Calculations on the MnNb2Ta2 (001) surface (I4/mmm, tetragonal) (t_film = 8.1 Å) with PET-OMat-S (machine-learned potential) yield a surface energy of 2.35 J/m2.
With vdW-DF-C09, we obtain for Ir5Mn (P2/m, monoclinic) a D(E) averaged from about 0.4 eV below to about 0.4 eV above EF of 0.977 states/eV per atom, a spin polarization near the Fermi level of 11.89 % and a highest spin magnetic moment among all atomic sites of 2.044 Bohr magnetons.
With r²SCAN-L, we obtain for Se_{B} in CrB-type nickel monoboride (1/12 substitution) a D(E) averaged from about 0.4 eV below to about 0.4 eV above EF of 0.413 states/eV per atom.
With rVV10, we obtain for the (001) surface of NiCuTe (P4/nmm) (17.3 Å film) (remark: doubtful: it includes the strain energy of another functional's geometry) a surface energy of 0.57 J/m2.
Calculations on a slab model of the (110) surface of AlPt2Ti (with a thickness of about 8 Å) with mBEEF yield a workfunction of 4.76 eV.
Calculations on As_{Pd} in L12 Pd3Ti (1/24 substitution) with N12 yield a ΔE_sub of 1.38 eV.
Calculations on the GaAuBa (001) surface (P213, cubic) (t_film = 6.9 Å) with HSE06 (remark: doubtful: the gap is so narrow that the bands may be crossed or inverted) yield a computed electronic band gap of 0.10 eV.
Calculations on As_{P} (site 5 of 8) in GaIn7P8 (Cm, monoclinic) (1/16 substitution) with r2SCAN yield a cell parameter a of 27.18 angstrom, a lattice constant b of 4.143 angstrom, a unit-cell parameter c of 7.188 angstrom, a mean dopant–neighbour distance over the 4 closest atoms of 2.586 angstrom and a relative variation of the volume per atom of 0.626 %.
With PBEsol, we obtain for neutral N_{i} in WTi2Ge2 (P4/mbm, tetragonal) (vs. pure elements, 30 atoms/cell) an E_form of -0.98 eV.
Calculations on the CdSr2O3 (10-10) surface (P-3m1, trigonal) (t_film = 6.1 Å) with r2SCAN (remark: doubtful: the cells may differ in a second way, such as a distortion that only some of them made, so their differences needn't come from the stated change) yield a valence band maximum below the vacuum level of 4.57 eV.
With r2SCAN, we obtain for the VNbTa3 (100) surface (C2/m, monoclinic) (t_film = 6.6 Å) a surface energy of 2.77 J/m2.
With HSE06, we obtain for VTaRu2O8 (Imm2, orthorhombic) a ΔHf of -1.88 eV/atom.
With MACE-MPA-0 (machine-learned potential), we obtain for NiPd2Sb6 (P-31m, trigonal) a mean atomic volume of 24.0 Å³/atom.
Calculations on Ge_{Si} in RhLa2Si3 (P6/mmm, hexagonal) (1/12 substitution) with r2SCAN yield a cell parameter a of 8.312 angstrom, a unit-cell parameter c of 4.368 angstrom, a mean dopant–neighbour distance over the 3 closest atoms of 2.455 angstrom and a relative variation of the volume per atom of 0.436 %.
With WC, we obtain for Ag_{Zn} in ZnCaO2 (P3121, trigonal) (1/9 substitution) a total spin magnetic moment of the cell of 1 Bohr magnetons and a highest spin magnetic moment among all atomic sites of 0.307 Bohr magnetons.
With HISS, we obtain for the CuMo (110) surface (P4/mmm, tetragonal) (t_film = 7.2 Å) a workfunction of 4.10 eV.
With PBEsol, we obtain for ZnCu2SiSTe3 (Cm, monoclinic) a computed maximum gap around the Fermi energy of 0.248 eV and a computed E_LUMO − E_HOMO of 0.248 eV.
Calculations on neutral V_{N} (site 1 of 8) in Al5In3N8 (Cm, monoclinic) (vs. pure elements, 48 atoms/cell) with HSE06 (remark: doubtful: it includes the strain energy of another functional's geometry) yield an E_form of 3.25 eV.
Calculations on Zn substituting for Al in ScV2AlO6 (R3) (1 in 4) with r2SCAN (remark: doubtful: the run may have ended in a false, metastable or unconverged electronic or spin state) yield a D(E) averaged from about 0.4 eV below to about 0.4 eV above EF of 0.309 states/eV per atom and a highest spin magnetic moment among all atomic sites of 1.668 Bohr magnetons.
With r2SCAN, we obtain for neutral V_{In} (site 7 of 8) in In8P3AsSb4 (Pm, monoclinic) (vs. pure elements, 32 atoms/cell) an E_form of 3.39 eV.
With PBEsol, we obtain for Ta substituting for Nb in Ti2NbZn (P4/mmm) (1 in 8) a ΔE_sub of 0.12 eV.
Calculations on neutral Rh_{Cu} in CuAuRh2Mg4 (R-3m, rhombohedral) (32-atom simulation cell) with HSE06 yield a D(E) averaged from about 0.4 eV below to about 0.4 eV above EF of 0.257 states/eV per atom.
Calculations on neutral V_{Ti} (site 3 of 3) in Ti5NbO12 (C2/m, monoclinic) (36-atom simulation cell) with PBEsol yield a D(E) averaged from about 0.4 eV below to about 0.4 eV above EF of 0.348 states/eV per atom.
With HSE06, we obtain for the HgPd (001) surface (P213, cubic) (t_film = 13.0 Å) (remark: doubtful: it includes the strain energy of another functional's geometry) a surface energy of 0.70 J/m2.
Calculations on the (110) surface of Pb3S2I2 (C2/m) (12.3 Å film) with HLE17 yield a computed electronic band gap of 2.49 eV.
With r2SCAN, we obtain for a neutral Ta-on-Mo antisite (site 2 of 2) in VMo2TaS8 (P3m1) (36-atom cell, from the pure elements) (remark: doubtful: it includes the strain energy of another functional's geometry) an E_form of -0.57 eV.
Calculations on the AuCaAs (11-20) surface (P-6m2, hexagonal) (t_film = 19.5 Å) with BEEF-vdW yield a workfunction of 4.08 eV.
With r²SCAN+rVV10, we obtain for neutral Co_{Ti} in CuCo2Ti (P4/mmm, tetragonal) (vs. pure elements, 32 atoms/cell) (remark: doubtful) an E_form of 1.32 eV.
Calculations on the PtRh3 (100) surface (I4/mmm, tetragonal) (t_film = 3.8 Å) with BEEF-vdW (remark: doubtful: it includes the strain energy of another functional's geometry) yield a surface energy of 2.23 J/m2.
With r²SCAN+SOC, we obtain for NiCo7 (Fm-3m, cubic) a D(E) averaged from about 0.4 eV below to about 0.4 eV above EF of 0.873 states/eV per atom, a highest spin magnetic moment among all atomic sites of 1.910 Bohr magnetons and a maximum absolute local orbital moment of 0.073 Bohr magnetons.
Calculations on the (100) surface of CdZn4S2Se3 (Imm2) (3.9 Å film) with HSE06 yield a computed electronic band gap of 3.33 eV.
With MACE-MPA-0 (machine-learned potential), we obtain for neutral Mn_{Si} (site 3 of 3) in Mn11Si5 (Pm-3m, cubic) (32-atom simulation cell, Si-rich chemical potentials) an E_form of 1.32 eV.